First-principles data

Compound; System; Functional; Remark; Log10 of the rate of crossing the barrier in s⁻¹ (from the gas at 1 Torr, per free site, 100 °C); Log10 of the rate of crossing the barrier in s⁻¹ (from the gas at 1 Torr, per free site, 200 °C); Log10 of the rate of crossing the barrier in s⁻¹ (from the gas at 1 Torr, per free site, 300 °C); Log10 of the rate of crossing the barrier in s⁻¹ (from the gas at 1 Torr, per free site, 400 °C); Log10 of the rate constant of crossing the barrier in s⁻¹ (from the adsorbed state, 100 °C); Log10 of the rate constant of crossing the barrier in s⁻¹ (from the adsorbed state, 200 °C)
low-cristobalite SiO₂(101) with 4.9 single silanol groups per square nanometre; "reaction O-SiMe(OMe)2* + O3 → O-Si(OMe)2(OOOMe)* (oxidant's insertion; following O-H* + SiMe(OMe)3 → O-SiMe(OMe)2* + MeOH; the grafted Si is bonded to one O of the surface), surface supercell of 1.63 nm²"; transition-state theory on r2SCAN+rVV10; "not checked against measurements; a spin crossing wasn't calculated; one determinant describes ozone poorly; other bonds change too"; -7.2; -5.4; -4.1; -3.2; -0.4; 2.1